Calculated properties

cubic Laves phase Au2Pb
functional: r2SCAN
bulk modulus: 96 GPa